DFT results

compound  symmetry  functional  formation energy [eV per atom]
barium zinc phosphide Ba₂ZnP₂  Ibam, no. 72  MS1  -0.99